interstitially incorporated O close to where an amorphous Al2O3 film meets bixbyite-phase In2O3(001) (0.0 Å into the amorphous Al2O3 from interface 2, bonded to 1 Al + 1 In + 1 O at charge +2, bonded to 4 In at charge -2) was studied in r²SCAN (remark: one site in one model; one charge is only metastable; the defect moves or rebonds away from this site; its depth differs with its charge; the same calculation in HSE06 missed its lab check), where its thermodynamic charge transition level ε(0/-1) above the valence-band maximum of bixbyite In2O3 equals 2.01 eV and its thermodynamic charge transition level ε(0/-2) above the valence-band maximum of bixbyite In2O3 equals 1.80 eV.
Within PBEsol on HSE06 geometries, the C(Si)–Ge(Si) pair in beta-Si3N4 (No. 176) (charge -1, spin 1/2, about C1 symmetry, nucleus: Si with 4 N at 1.72 to 1.75 Å, 2.75 Å from the atom with the most spin) (remark: the isotropic part lacks core polarization) is found to have a ²⁹Si Fermi contact term of -39.7 MHz and an anisotropic ²⁹Si hyperfine constant b (A∥ = a + 2b) of -1.81 MHz.
The S(O)–Sn(Si) pair in alpha-quartz SiO2 (No. 154) (energetically preferred configuration in each charge state) was studied in HSE (remark: not checked against measurements), where its defect relaxation volume for q = 0 equals 40.4 Å3, its biaxial strain coefficient of the formation energy, (001) plane, tensile strain positive, charge state q = 0 equals -152 meV/%, its strain derivative of the defect formation energy for uniaxial stress along [100] (tensile strain positive), charge state 0, minimum over defect orientations equals -108 meV/% and its maximum ∂E_form/∂ε over orientations, uniaxial tension along [100] with lateral relaxation, charge state 0 equals -30 meV/%.
Cl/diamond(100), coverage 2.0 Cl nm⁻², adsorbed on the clean 2×1 reconstruction with symmetric dimers (1.01 nm² supercell) was studied in HSE06//r²SCAN+rVV10 (remark: r2SCAN+rVV10 missed its lab check on level shifts; r2SCAN+rVV10's magnetism here may be an artefact), where its Ev of the slab's upper half relative to E_vac equals -6.43 eV and its conduction band minimum of the slab's upper half relative to vacuum equals -3.82 eV.
Within HSE, an O vacancy with added S near the interface of amorphous HfO2 on amorphous InGaZnO4 (0.0 Å into the amorphous HfO2 from interface 1) (remark: one site in one model) is found to have a total spin magnetisation in charge state +1 of 1 μ_B, a distance from the S atom to its nearest bonded neighbor, Zn, in the +1 charge state of 2.394 Å, an intrinsic atomic orbital (IAO) partial charge of S in charge state +1 of -0.29 e and a maximum on-site spin moment from Hirshfeld partitioning, on S, charge state +1 of 0.77 μ_B.
a shorted capacitor of polar (Pca21) Hf0.5Zr0.5O2 (111) between Ir(111) electrodes (6 cation planes thick, ordered alloy, fcc Ir strained to fit the film, abrupt single-domain model, polarization counted from cubic fluorite, with 1 O removed for each outermost cation at its top interface, polarized toward the top interface) was studied in r²SCAN+rVV10 (remark: not checked against measurements; includes any change in the interface's reconstruction), where its relative formation energy ΔEf (stoichiometric interface as zero, O2 reservoir at 0 K, uncorrected) equals 3.81 eV per O removed.
Within HSE, the B(Al)–N(i) pair in 2H-AlN (q = 0, S = 1/2, approximate Cs symmetry) is found to have a total spin-up minus spin-down population of the Al atoms of 0.06 electrons, a total spin-up minus spin-down population of the B atoms of 0.00 electrons and a total spin-up minus spin-down population of the N atoms of 0.95 electrons.
An ordered monolayer of the carboxylic acid C7H6O2 (R-COOH → RCOO* + ½ H2, R = phenyl) on bare Au(111) was studied in optB88-vdW on rev-vdW-DF2 geometries (remark: not checked against measurements; without the herringbone reconstruction; a small difference, which magnifies errors), where its reaction energy ΔEr per molecule inserted into the monolayer (from 3.43 to 3.92 molecules/nm², negative if downhill) equals -1.0 eV and its reaction energy ΔEr per molecule inserted into the monolayer (from 3.92 to 4.58 molecules/nm², negative if downhill) equals -1.2 eV.
the acid dissociation [Sn(C6H5O7)(H2O)]⁻ ⇌ [Sn(C6H4O7)(H2O)]²⁻ + H⁺ in aqueous solution (ligand, in any protonation state: citrate) was studied in r²SCAN-D4/SMD//B3LYP-D4 with 12 explicit outer waters (remark: the same calculation in ωB97M-V/SMD missed its lab check; the method's mean absolute error on like measurements is 2.6 log units), where its acid ionization constant (pK_a) at 25 °C equals 1.7.
c-[C(CHCHO)CHCHCHCH]* + O* → c-[C(CHCO)CHCHCHCH]* + OH* on Rh(100) was studied in rev-vdW-DF2, where its breaking C-H bond distance at the TS equals 1.40 Å, its H–O distance in the transition state, forming bond equals 1.24 Å, its rigid-slab imaginary frequency at the first-order saddle point, given as a positive number equals 1525 cm^-1, its net atomic Bader charges summed over the adsorbate in the transition state equals -1.13 e and its ΔZPE‡ (forward) equals -0.13 eV.
Within RPBE//rev-vdW-DF2, the dissociation of adsorbed CH3CH2I into adsorbed C2H5 and I on Cl-precovered Ir(111) (7.8 Cl atoms per nm²) (supercell area of 1.03 nm²) (remark: the barrier may be too high, as the path starts above the reactants' lowest state; the layer rearranges into a higher form than its reference, and a lower one may exist; the search may have missed a lower arrangement of the layer; a lower path, on which other bonds change too, may exist; the reactant is unbound in this method, so this means little) is found to have a forward barrier Ea,fwd, referenced to the adsorbed reactant of 2.06 eV.
Within LC-ωPBE-D3(BJ)/SMD//B3LYP-D4 with no outer waters, the aqueous conversion of [WO2(C2H2O3)(OH)2]²⁻ (distorted octahedral, singlet, ligand bound by 1 alcohol O and 1 carboxyl O) to [WO3(C2H2O3)]²⁻ (trigonal bipyramidal, singlet, ligand bound by 1 alcohol O and 1 carboxyl O) (balanced by liquid water; ligand, in any protonation state: glycolate) (remark: not checked against measurements) is found to have a change in standard Gibbs free energy at 25 °C of -12.4 kJ/mol.
Within ωB97M-V/C-PCM//B3LYP-D4 with no outer waters, the aqueous ligand substitution [VO(OH)3] + C6H8O7 → [VO(C6H6O7)(OH)(H2O)] + H2O (ligand, in any protonation state: citrate) (remark: not checked against measurements, and ωB97M-V/SMD's mean absolute error on binding constants is 9.3 log units) is found to have a decadic logarithm of Keq at 25 °C of -0.7.
A C atom (in C4H10Ga; bonded to 2 H, C and Ga; one of 2 alike) of the adsorbed product of the step O-H* + GaEt3 → O-GaEt2* + C2H6 on surface-hydroxylated m-HfO2(-111) (2.3 OH_t and 2.3 OH_br per nm²) (θ = 0.76 nm⁻²) was studied in r²SCAN+rVV10 (remark: the product may have lower forms), where its smallest bonded C–H distance equals 1.09 Å, its distance from C to its farthest bonded H neighbor equals 1.10 Å, its C-C bond distance equals 1.53 Å, its bonded C–Ga distance equals 1.97 Å and its z − z(top heavy atom of the adsorbate-free surface) equals 1.9 Å.
Within GGA-PBEsol, Nb randomly substituted for Ta in Ta (No. 229) (N_defects/N_sites = 12.0/100) is found to have a density of states at the Fermi level of 1.2 states/(eV atom).
Within ωB97X-D3(BJ), the vapor-phase addition of HI to the niobium complex Nb((CH3)3CN)(N(CH3)2)3 to form Nb((CH3)3CNH)(N(CH3)2)3I is found to have a Hirshfeld charge of the niobium atom in the product of 0.80 e.
Within HSE, an O vacancy with 2 La in place of 2 Hf beside it near the interface of orthorhombic HfO2(100) on amorphous SiO2 (at a depth of 0.7 Å in orthorhombic HfO2, measured from interface 1) (remark: one site in one model; a metastable level; includes a wider rearrangement of the stack; this method missed its lab check) is found to have a trap energy above the o-HfO2 valence band maximum, 0/-1 transition of 5.93 eV and a trap energy above the o-HfO2 valence band maximum, -1/-2 transition of 4.94 eV.
Within CCSD(T)//ωB97X-D3(BJ), the reaction SnCl3(NCO)(g) → SnCl3(g) + NCO(g) (remark: not checked against measurements) is found to have an energy required to break the bond at T = 0 K of 3.60 eV.
H on O's site in a stack of amorphous HfO2 and amorphous SiO2 between TiN(001) electrodes with 1.7 more O per nm² (2.1 Å from the electrode's outer plane at interface 2 (with the amorphous SiO2), at a site bonded to 1 Si + 1 Ti, 8.6×10¹³ per cm²) was studied in LAK (remark: one site in one model), where its Bader electrons gained by the electrode from the defect equals 0.53 and its Bader partial charge of H equals -0.75 e.
An O atom (bonded to 1 Ga and 3 Zn at 1.91 to 2.14 Å) in amorphous Ga-Zn-O with Ga:Zn = 1:5 (quenched structure 7, no defects) was studied in LAK on r²SCAN geometries (remark: such values missed their lab check; a learned potential made the glass), where its ¹⁷O quadrupole coupling constant (C_Q) equals -2.43 MHz.
Within ωB97M-V/SMD//B3LYP-D4, the aqueous cleavage of the Si-H bond of Si(SiH3)3-H (a cluster model of silicon) by HF (no further explicit waters, etchant at 1 mol/L, direct path with no adduct) (remark: this method missed its lab check) is found to have a largest free energy barrier at 25 °C measured from the reactants or any preceding minimum of 175.8 kJ/mol, a log10 of the per-bond transition state theory rate in s⁻¹ at 25 °C in 1 M etchant of -18.0 and a common logarithm of the per-bond second-order rate constant k2 in L mol⁻¹ s⁻¹ (Eyring theory, 25 °C, infinite dilution) of -18.0.
Within r²SCAN, an added oxygen atom in amorphous Ta39Al14N47 (in one cell, at the most stable site, with nearby atoms Al 1.82, Ta 2.08, Ta 2.15, Ta 2.17 Å away) (remark: a most stable site has a host atom moved to another place, and a lower one may have been missed; a learned potential made the glass) is found to have a lowest of the three normal-mode frequencies of oxygen in a rigid host of 408 cm^-1, a rigid-host ν_vib(O) for the middle of the three modes of 554 cm^-1 and a highest of the three O vibrational frequencies with host atoms fixed of 682 cm^-1.
Within RPBE//rev-vdW-DF2, the decomposition CH2N(CH2)CH2* → CH2NCH2* + CH2* on CuAl(001) in its η2 phase (Al/Cu-terminated, axes b < c < a) (remark: a much lower path may exist) is found to have a forward barrier Ea,fwd, referenced to the adsorbed reactant of 1.70 eV.
Within LAK ΔSCF on r²SCAN geometries, an O atom (neighbours Zn at 1.97 Å (which has 4 O), In at 2.02 Å (5 O), Zn at 2.04 Å (5 O); 3.74 Å from the defect) at an O vacancy (charge 0; the missing O was bonded to 1 In and 3 Zn; nearest metals Zn at 1.9 Å, In at 2.2 Å, Zn at 2.3 Å, Zn at 2.3 Å and In at 3.3 Å) in amorphous In-Zn-O with In:Zn = 2:1 (remark: not checked against measurements; a learned potential made the glass; includes a lasting rearrangement of the glass) is found to have a XPS chemical shift ΔEb of the O 1s level relative to its mean in the defect-free film of -0.16 eV.
Within transition-state theory on r²SCAN+rVV10, the reaction Ga(C2H5)3(g) → Ga(C2H5)2* + C2H5* (dissociative adsorption) at two bonded surface atoms (bare Ge and bare Ge) on otherwise H-covered Ge(110) (1.36 nm² cell) (remark: this method missed its lab check on barriers; a lower path may exist) is found to have a log k (base 10, s⁻¹) referenced to the adsorbed state, T = 300 °C of 11.2, a log k (base 10, s⁻¹) referenced to the adsorbed state, T = 400 °C of 11.4 and a log k (base 10, s⁻¹) referenced to the adsorbed state, T = 500 °C of 11.5.
Within RPBE, F diffusion in bulk fcc Cu (remark: the same calculation in r2SCAN missed its lab check) is found to have an energy of F in the substitutional position above its ground-state configuration there of 0.00 eV, a relative stability of the F_Cu–V_Cu pair (energy above the most stable F state there) of 0.40 eV and an energy of the F interstitial relative to the lowest-energy F configuration there of 0.87 eV.
Within HSE06 on r²SCAN+rVV10 geometries, Hf0.5Zr0.5O2:Sr (3.12 cat%) in the monoclinic P21/c phase with compensating V_O on 1.56% of sites (lattice-matched to the polar phase's (111) plane under +2% biaxial strain, own minimum-energy orientation, cation disorder from a single Zr16Hf15SrO63 SQS) (remark: not checked against measurements) is found to have a relative energy with respect to the ferroelectric Pca2_1 film of -2.2 meV per formula unit.
Within HISS, C_O with added H near the a-HfO2/a-In3GaZn2O8 interface (distance from interface 2 into the amorphous In3GaZn2O8: 6.4 Å) (remark: one site in one model; the glass itself may hold the carrier; the passivant doesn't stay bonded at the defect; includes a wider rearrangement of the stack; the same calculation in HSE06 missed its lab check) is found to have an ε(+7/+5) − E_VBM, a-In3GaZn2O8 of 2.96 eV.
the aqueous reaction HF + Hf(OH)(OSiH3)3 → SiH3(OH) + HfF(OH)(OSiH3)2 (undissociated molecules at 1 mol/L in pure water, no explicit solvent) was studied in DLPNO-CCSD(T)/CBS//B3LYP-D4 plus ωB97M-V/SMD solvation (remark: checked against only a few measurements; the continuum hydrates HF too weakly), where its reaction Gibbs energy ΔrG at 25 °C equals -31.3 kJ/mol.
A gain peak (mostly the O-H stretch of hydrogen-bonded OH bonded to Ga and In) in the infrared difference spectrum (after less before, reacting groups only, field normal to the surface, 20 cm-1 line width) of the step O-H* + TiCl4 → O-TiCl3* + HCl on amorphous InGaZnO4 with 6.9 OH/nm² (1.2 nm² surface cell) was studied in r²SCAN+rVV10 (remark: not checked against measurements; one small patch, and a learned potential made the glass; the product may have lower forms), where its increase in IIR per cell, reported as one line of the same peak amplitude equals 38 km/mol.
Be on Ga's site next to interstitial F in wurtzite GaN (P63mc) (charge -1, Cs symmetry) was studied in HSE06 at r²SCAN's lattice, where its bond length r(Be–F) in the defect centre equals 1.537 Å.
the reaction Fe(C6H6)(C4H6)(g) → Fe(C4H6)(g) + C6H6(g) (ligand: butadiene) was studied in ωB97M-V//ωB97X-D3(BJ) (remark: not checked against measurements; the double hybrid and the other functionals disagree), where its energy required to break the bond at T = 0 K equals 1.65 eV.